Computed values

| formula | case | theory | remark | change in the ferromagnetic slab's spin moment on coating [μB per molecule] |
|---|---|---|---|---|
| bare Co(0001) | ordered monolayer of the alkyne C14H26 (R-C≡CH → RCC* + ½ H2, R = dodecyl), 3.81 molecules per nm², 1 per cell | rev-vdW-DF2 | not checked against measurements; uncertain by about 0.2 μB | -1.6 |